Computed values

formula; space group; case; method; remark; result
BeMnAl2O6; Pna21; -; HSE; -; "calculated minimum direct band gap 3.96 eV; crystallographic density Dx 4.21 g/cm^3; energy relative to competing phases -2 meV atom⁻¹"
Ni3Cu3Te; Amm2; -; r²SCAN; -; "crystallographic density Dx 8.89 g/cm^3; energy relative to competing phases 52 meV atom⁻¹; crystal binding energy relative to isolated atoms 3.99 eV per atom; electronic density of states at the Fermi level N(EF) 0.69 per eV per atom"
Li2MoTe3; Amm2; -; r²SCAN; -; "highest magnetic moment on any atom 1.11 μB; saturation magnetization 0.00 T; spin polarization ratio at the Fermi energy (absolute value) 0.00 %; E(lowest non-FM order) − E(FM) -44 meV per magnetic atom"
SrLaCuN2; C2/m; -; r²SCAN; -; magnetic moment per atom 0.0 Bohr magnetons per atom
Ag2InSbO6; Pn-3; -; r2SCAN+rVV10; -; ΔEf -1.1 eV per atom
BaHfSe3; Pnma; -; an optimally tuned hybrid (PBE-based, with a spin-orbit correction); -; calculated Eg^dir − Eg (optimally tuned hybrid) 0.00 eV
copper indium selenide; P3m1; -; r2SCAN+rVV10; the crystal is unstable; exothermicity of the O2 uptake reaction 4.58 eV per molecule
Cu3Cr2F17; C2/m; -; the RPA on the spins' coupling (on r2SCAN+U's orbitals); -; "energy of antiparallel relative to parallel spins in the random phase approximation -86 meV per magnetic atom; EFM − E_AFM for the lowest antiparallel configuration (RPA) 86 meV per magnetic atom"
BiScO2; R-3; -; r2SCAN+rVV10; -; ΔEf -2.6 eV per atom
Hf4VC3P2; P-3m1; (10-11) surface; r²SCAN; -; surface formation energy 2.2 J/m2
Cs3SiH3I2; P3m1; -; r²SCAN; -; calculated Eg 3.2 eV
InGe14Sb; F-43m; -; r²SCAN; -; "crystallographic density Dx 5.32 g/cm^3; crystal binding energy relative to isolated atoms 3.64 eV per atom; electronic density of states at the Fermi level N(EF) 0.048 per eV per atom"
Mn2GeSe5; C2221; -; HSE06+D3; -; "calculated minimum direct band gap 1.88 eV; crystallographic density Dx 5.11 g/cm^3"
Cs2CoO3; Cmcm; -; r²SCAN; -; calculated minimum direct band gap 1.28 eV
copper(II) metaborate; R-3; -; r2SCAN+U; the magnetic order is undecided; magnetic moment per atom 0.0 Bohr magnetons per atom
Ba2SrAl2N4; Pna21; -; r²SCAN; -; magnetic moment per atom 0.0 Bohr magnetons per atom